DFT results

1. gas-phase ion-pair formation e⁻ + GeH2(NCMe) → GeH(NCMe)⁺ + H⁻ + e⁻, NCMe: acetonitrile: B2GP-PLYP-D3(BJ)//ωB97X-D3(BJ) (remark: not checked against measurements) reaction threshold energy from thermochemistry at 0 K 8.41 eV
2. reaction Ti(N(CH3)2)* + H* → Ti* + HN(CH3)2* on Al-terminated Al3Ti(110): harmonic transition-state theory on rev-vdW-DF2 (remark: this method missed its lab check on barriers; the program warned about an electronic state; a lower minimum lies just before the saddle) log10 k_fwd (s⁻¹ per site, unit coverages) at 200 °C -2.4, log10 k_fwd (s⁻¹ per site, unit coverages) at 300 °C 0.3, log10 k_fwd (s⁻¹ per site, unit coverages) at 400 °C 2.2
3. Ir(354) surface (Fm-3m), unreconstructed, vicinal to (111): LDA on rescaled PBEsol geometries (remark: not checked against measurements) E_vac − E_F 5.60 eV [expt.: Ir (phase not stated): work function = 5.4 eV (Richardson work function, thermionic emission)]
4. ferroelectric LiNbO3, La_Nb defect: hybrid DFT (HSE06) nearest-neighbor La-O distance (charge state +4) 2.24 angstrom, magnitude of the La displacement from its lattice site for defect charge +4 0.38 angstrom, nearest-neighbor La-O distance (charge state +2) 2.24 angstrom, magnitude of the La displacement from its lattice site for defect charge +2 0.20 angstrom, nearest-neighbor La-O distance (charge state -2) 2.24 angstrom, magnitude of the La displacement from its lattice site for defect charge -2 0.15 angstrom